DFT results

| compound | symmetry | theory | remark | electron effective mass [electron masses] |
|---|---|---|---|---|
| Pb₂HfTiO₆ | P4/mmm, tetragonal | mBJ | doubtful | 0.99 |